Computed values

Within DFT-r2SCAN, Zn$_{2}$Ca$_{2}$PS$_{2}$Cl [No. 44] is found to have an avg. distance from Zn to its 6 NNs of 2.845 Å.
Zn$_{2}$GeSi$_{2}$O$_{8}$ [No. 12] was studied in DFT-r2SCAN, where its avg. distance from Zn to its 6 NNs equals 2.126 Å.
Within DFT-r2SCAN, CoZn$_{2}$MgF$_{8}$ [No. 2] is found to have an avg. distance from Zn to its 6 NNs of 2.035 Å.
Within DFT-PBEsol, SnPbZn$_{2}$Te$_{4}$ [No. 10] is found to have an avg. distance from Zn to its 6 NNs of 2.873 Å.
ZnMg$_{2}$O$_{3}$ [No. 10] was studied in DFT-PBEsol, where its avg. distance from Zn to its 6 NNs equals 2.129 Å.